First-principles data

dissociation of adsorbed CCO to adsorbed CO and C on the Mo(321) surface with atomic oxygen preadsorbed at a coverage of 18.9 nm⁻², 1.11 nm² cell by harmonic transition-state theory on r2SCAN+rVV10//rev-vdW-DF2 (remark: the same calculation in rev-vdW-DF2 missed its lab check on clean surfaces' barriers; the surface itself rearranges; the layer rearranges into a lower form than its reference; an adsorbed state may be short-lived; the layer has a lower arrangement that the search missed; counts from the reactant's rearranged layer; may include a further rebuilding of the surface) -> log10 of the forward rate coefficient in s⁻¹ at 200 °C -5.5, log10 of the forward rate coefficient in s⁻¹ at 300 °C -2.1, log10 of the forward rate coefficient in s⁻¹ at 400 °C 0.2
surface reaction Ti(CH3)Cl3(ad) → Ti(CH2)Cl3(ad) + H(ad) on the Si termination of C54-TiSi2(111) in the presence of 10.3 preadsorbed Cl atoms per nm², 1.36 nm² cell by harmonic transition-state theory on rev-vdW-DF2 (remark: this method missed its lab check on clean surfaces' barriers; the surface itself rearranges; the layer rearranges into a lower form than its reference; it may split as it lands; the layer has a lower arrangement that the search missed; counts from the reactant's rearranged layer; the top may be too high, as its layer is in a higher form than the reactant's; may include a further rebuilding of the surface; may be too fast, as any rise to the separated fragments isn't counted) -> log10 of the forward rate coefficient in s⁻¹ at 200 °C -7.0, log10 of the forward rate coefficient in s⁻¹ at 300 °C -3.8, log10 of the forward rate coefficient in s⁻¹ at 400 °C -1.6
CNH2(ads) → NH2(ads) + C(ads) on Si-terminated Mo5Si3(110) by harmonic transition-state theory on rev-vdW-DF2 (remark: this method missed its lab check on barriers) -> log10 of the forward rate coefficient in s⁻¹ at 200 °C -5.9, log10 of the forward rate coefficient in s⁻¹ at 300 °C -2.6, log10 of the forward rate coefficient in s⁻¹ at 400 °C -0.3, log10 of the site-normalized backward rate constant in s⁻¹ at unit coverages, 300 °C -1.9
reaction Ir(acac)(CO)2* → Ir(acac)(CO)* + CO* on Ir(211) precovered with 1.6 acac per nm², 1.82 nm² cell, acac: acetylacetonate by harmonic transition-state theory on r2SCAN+rVV10//rev-vdW-DF2 (remark: the same calculation in rev-vdW-DF2 missed its lab check on clean surfaces' barriers; the layer rearranges into a higher form than its reference, and a lower one may exist; the layer has a lower arrangement that the search missed; the search may have missed a lower arrangement of the layer; may be too fast, as any rise to the separated fragments isn't counted) -> log10 of the forward rate coefficient in s⁻¹ at 200 °C 12.7, log10 of the forward rate coefficient in s⁻¹ at 300 °C 12.8, log10 of the forward rate coefficient in s⁻¹ at 400 °C 12.8
reaction Sc(CH3C(O)CHC(CH2)O)* → Sc* + CH3C(O)CHC(CH2)O* on Sc/Si-terminated ScSi(010) (axes c < a < b) by harmonic transition-state theory on r2SCAN+rVV10//rev-vdW-DF2 (remark: the same calculation in rev-vdW-DF2 missed its lab check on barriers; the saddle has no imaginary mode on a rigid slab) -> log10 of the forward rate coefficient in s⁻¹ at 200 °C -7.7, log10 of the forward rate coefficient in s⁻¹ at 300 °C -4.0, log10 of the forward rate coefficient in s⁻¹ at 400 °C -1.3, log10 of the site-normalized backward rate constant in s⁻¹ at unit coverages, 300 °C 9.0
AlH(CH3)2(ads) → Al(CH3)2(ads) + H(ads) on Al3Ta(110) (Al termination, Br precoverage 7.2 nm⁻²), 1.4 nm² cell by harmonic transition-state theory on rev-vdW-DF2 (remark: this method missed its lab check on clean surfaces' barriers; the surface itself rearranges; the layer rearranges into a lower form than its reference; the layer has a lower arrangement that the search missed; the barrier may be too high, as the path starts above the reactants' lowest state; the saddle has no imaginary mode on a rigid slab; counts from the reactant's rearranged layer; the top may be too high, as its layer is in a higher form than the reactant's; may include a further rebuilding of the surface) -> log10 of the forward rate coefficient in s⁻¹ at 200 °C 1.0, log10 of the forward rate coefficient in s⁻¹ at 300 °C 2.9, log10 of the forward rate coefficient in s⁻¹ at 400 °C 4.2
the reaction CH3* → CH2* + H* on Rh(211) precovered with 7.5 CH3 per nm², 1.07 nm² cell by harmonic transition-state theory on r2SCAN+rVV10//rev-vdW-DF2 (remark: the same calculation in rev-vdW-DF2 missed its lab check on clean surfaces' barriers; the layer rearranges into a higher form than its reference, and a lower one may exist; the slab's lower magnetic state isn't used) -> log10 of the forward rate coefficient in s⁻¹ at 200 °C 11.6, log10 of the forward rate coefficient in s⁻¹ at 300 °C 11.9, log10 of the forward rate coefficient in s⁻¹ at 400 °C 12.1
reaction CuI* + Al* → AlI* + Cu* on Al-terminated θ-CuAl2(001) precovered with 15.7 Al per nm², 1.46 nm² cell by harmonic transition-state theory on RPBE//rev-vdW-DF2 (remark: the surface itself rearranges; it may split as it lands; the barrier may be too low, as DFT didn't follow the whole path; DFT didn't follow the whole path) -> log10(k_f/s⁻¹) at 200 °C, per site at unit coverages 7.1, log10(k_f/s⁻¹) at 300 °C, per site at unit coverages 8.1, log10(k_f/s⁻¹) at 400 °C, per site at unit coverages 8.7
CH3CH2I* → CH2CH2I* + H* on Ru(0001) precovered with 4.9 C2H5/nm², 1.02 nm² cell by harmonic transition-state theory on RPBE//rev-vdW-DF2 (remark: the layer has a lower arrangement that the search missed; the barrier may be too high, as the path starts above the reactants' lowest state; the search may have missed a lower arrangement of the layer; the reactant is unbound in this method, so this means little) -> log10 of the forward rate coefficient in s⁻¹ at 200 °C -3.1, log10 of the forward rate coefficient in s⁻¹ at 300 °C -0.5, log10 of the forward rate coefficient in s⁻¹ at 400 °C 1.4
reaction Ni(Me-amd)2* → Ni(Me-amd)* + Me-amd* on Al/Ni-terminated NiAl(110) precovered with 12.2 Al per nm², 1.64 nm² cell, Me-amd: N,N'-dimethylacetamidinate by harmonic transition-state theory on r2SCAN+rVV10//rev-vdW-DF2 (remark: the same calculation in rev-vdW-DF2 missed its lab check on clean surfaces' barriers; the surface itself rearranges; an adsorbed state may be short-lived; the barrier may be far too high, as the top wasn't joined to the reactant; no saddle, as the path falls straight to the products; may be too fast, as any rise to the separated fragments isn't counted; further bonds break past the saddle) -> log10 of the forward rate coefficient in s⁻¹ at 200 °C 5.7, log10 of the forward rate coefficient in s⁻¹ at 300 °C 6.5, log10 of the forward rate coefficient in s⁻¹ at 400 °C 7.1
acac-release step SiH2OC(CH3)(CHC(CH3)(O))* ⟶ acac* + SiH2* at the Pt(111) surface, acac: acetylacetonate by harmonic transition-state theory on r2SCAN+rVV10//rev-vdW-DF2 (remark: the same calculation in rev-vdW-DF2 missed its lab check on barriers) -> log10 of the forward rate coefficient in s⁻¹ at 200 °C 5.4, log10 of the forward rate coefficient in s⁻¹ at 300 °C 7.0, log10 of the forward rate coefficient in s⁻¹ at 400 °C 8.1, log10 of the site-normalized backward rate constant in s⁻¹ at unit coverages, 300 °C 10.1
reaction SiH4* + Cl* → SiH3* + HCl* on Si-terminated CoSi2(111) precovered with 9.9 Cl per nm², 1.12 nm² cell by harmonic transition-state theory on optB88-vdW//rev-vdW-DF2 (remark: the same calculation in rev-vdW-DF2 missed its lab check on clean surfaces' barriers; the surface itself rearranges; the layer rearranges into a lower form than its reference; the layer has a lower arrangement that the search missed; the barrier may be too high, as the path starts above the reactants' lowest state; the layer rearranges into a higher form than its reference, and a lower one may exist; may include a further rebuilding of the surface) -> log10(k_f/s⁻¹) at 200 °C, per site at unit coverages -17.2, log10(k_f/s⁻¹) at 300 °C, per site at unit coverages -12.4, log10(k_f/s⁻¹) at 400 °C, per site at unit coverages -9.1
SiH3CH3_ad → CH3_ad + SiH3_ad on Cl-precovered Mo3Si(110) (Si-term., 8.9 Cl_ad/nm²), 1.35 nm² cell by harmonic transition-state theory on optB88-vdW//rev-vdW-DF2 (remark: the same calculation in rev-vdW-DF2 missed its lab check on clean surfaces' barriers; the layer rearranges into a higher form than its reference, and a lower one may exist) -> log10 of the forward rate coefficient in s⁻¹ at 200 °C -23.1, log10 of the forward rate coefficient in s⁻¹ at 300 °C -17.5, log10 of the forward rate coefficient in s⁻¹ at 400 °C -13.5, log10 of the site-normalized backward rate constant in s⁻¹ at unit coverages, 300 °C 0.9, log10 of the reactive sticking coefficient at 300 °C, neglecting site blocking by the layer -30.2
dissociation of adsorbed HF into adsorbed F and H on the Si-terminated (112) surface of tetragonal MoSi2 precovered with 16.9 F per nm², 1.24 nm² cell by harmonic transition-state theory on rev-vdW-DF2 (remark: this method missed its lab check on clean surfaces' barriers; the surface itself rearranges; the layer has a lower arrangement that the search missed; the barrier may be too high, as the path starts above the reactants' lowest state; the layer rearranges into a higher form than its reference, and a lower one may exist; may include a further rebuilding of the surface) -> log10 of the forward rate coefficient in s⁻¹ at 200 °C 0.6, log10 of the forward rate coefficient in s⁻¹ at 300 °C 2.4, log10 of the forward rate coefficient in s⁻¹ at 400 °C 3.7
reaction Ru(chd)(CO)3* → Ru(cyclo[CH2CHCHCHCHCH])(CO)3* + H* on Al-terminated RuAl(100) precovered with 1.9 CH3CH(CH2)CH3 per nm², 1.61 nm² cell, chd: 1,3-cyclohexadiene by harmonic transition-state theory on RPBE//rev-vdW-DF2 (remark: may be too fast, as any rise to the separated fragments isn't counted; the reactant is unbound in this method, so this means little) -> log10 of the forward rate coefficient in s⁻¹ at 200 °C 1.2, log10 of the forward rate coefficient in s⁻¹ at 300 °C 3.4, log10 of the forward rate coefficient in s⁻¹ at 400 °C 5.0
reaction Pt(CH2CHCH2)2* → Pt(CH2CHCH2)(CH2CHCH)* + H* on Si-terminated PtSi(011) (axes b < a < c) precovered with 3.8 CH2CHCH2 per nm², 1.58 nm² cell by harmonic transition-state theory on rev-vdW-DF2 (remark: this method missed its lab check on clean surfaces' barriers; the layer rearranges into a higher form than its reference, and a lower one may exist; may be too fast, as any rise to the separated fragments isn't counted) -> log10 of the forward rate coefficient in s⁻¹ at 200 °C -3.5, log10 of the forward rate coefficient in s⁻¹ at 300 °C -0.6, log10 of the forward rate coefficient in s⁻¹ at 400 °C 1.5
the reaction CH3C(C)NC(CH2)NC(CH2)CH2* → CH3C(C)NCCH2* + CH2C(CH2)N* on Al/Cu-terminated η2-CuAl(001) (axes b < c < a) by harmonic transition-state theory on r2SCAN+rVV10//rev-vdW-DF2 (remark: the same calculation in rev-vdW-DF2 missed its lab check on barriers) -> log10 of the forward rate coefficient in s⁻¹ at 200 °C 0.2, log10 of the forward rate coefficient in s⁻¹ at 300 °C 2.6, log10 of the forward rate coefficient in s⁻¹ at 400 °C 4.3, log10 of the site-normalized backward rate constant in s⁻¹ at unit coverages, 300 °C -2.7
the reaction AlH3(N(CH3)3)* → AlH3* + N(CH3)3* on Al/Sc-terminated Al3Sc(111) precovered with 6.9 Cl per nm², 1.16 nm² cell by harmonic transition-state theory on RPBE//rev-vdW-DF2 (remark: an adsorbed state may be short-lived; it may split as it lands; only an estimate, as no saddle converged; may be too fast, as any rise to the separated fragments isn't counted) -> log10 of the forward rate coefficient in s⁻¹ at 200 °C 10.7, log10 of the forward rate coefficient in s⁻¹ at 300 °C 11.2, log10 of the forward rate coefficient in s⁻¹ at 400 °C 11.6
surface reaction AlCl3(ads) → AlCl2(ads) + Cl(ads) on Al/Co-terminated CoAl(110) initially covered with CH2CHCH2 at 3.3 per nm², 0.91 nm² cell by harmonic transition-state theory on r2SCAN+rVV10//rev-vdW-DF2 (remark: the same calculation in rev-vdW-DF2 missed its lab check on clean surfaces' barriers; the barrier may be too high, as the path starts above the reactants' lowest state; the saddle has no imaginary mode on a rigid slab; the layer rearranges into a higher form than its reference, and a lower one may exist; the slab's lower magnetic state isn't used; may be too fast, as any rise to the separated fragments isn't counted) -> log10 of the forward rate coefficient in s⁻¹ at 200 °C 5.6, log10 of the forward rate coefficient in s⁻¹ at 300 °C 6.8, log10 of the forward rate coefficient in s⁻¹ at 400 °C 7.6, log10 of the reactive sticking coefficient at 300 °C, neglecting site blocking by the layer 0.0
reaction Hf(CH3)2Cp2* → Hf(CH2)(CH3)Cp2* + H* on Hf/N-terminated HfN(100) by harmonic transition-state theory on optB88-vdW//rev-vdW-DF2 (remark: the same calculation in rev-vdW-DF2 missed its lab check on barriers; an adsorbed state has a lower form, perhaps behind a barrier; the barrier may be too low, as DFT didn't follow the whole path) -> log10 of the forward rate coefficient in s⁻¹ at 200 °C 0.9, log10 of the forward rate coefficient in s⁻¹ at 300 °C 2.8, log10 of the forward rate coefficient in s⁻¹ at 400 °C 4.2
reaction NiCp2* → Ni(cyclo[CCHCHCHCH])(Cp)* + H* on Ni/Si-terminated NiSi(111) precovered with 3.9 I per nm², 1.54 nm² cell by harmonic transition-state theory on rev-vdW-DF2 (remark: this method missed its lab check on clean surfaces' barriers; may be too fast, as any rise to the separated fragments isn't counted) -> log10 of the forward rate coefficient in s⁻¹ at 200 °C 4.5, log10 of the forward rate coefficient in s⁻¹ at 300 °C 6.2, log10 of the forward rate coefficient in s⁻¹ at 400 °C 7.3
reaction cyclo[C(CH3)CH2CH2CHCH]* → MeCpH* + H* on Al-terminated D023-ZrAl3(110), MeCpH: 1-methylcyclopentadiene by harmonic transition-state theory on rev-vdW-DF2 (remark: this method missed its lab check on barriers) -> log10 of the forward rate coefficient in s⁻¹ at 200 °C 2.4, log10 of the forward rate coefficient in s⁻¹ at 300 °C 4.3, log10 of the forward rate coefficient in s⁻¹ at 400 °C 5.7, log10 of the site-normalized backward rate constant in s⁻¹ at unit coverages, 300 °C 6.1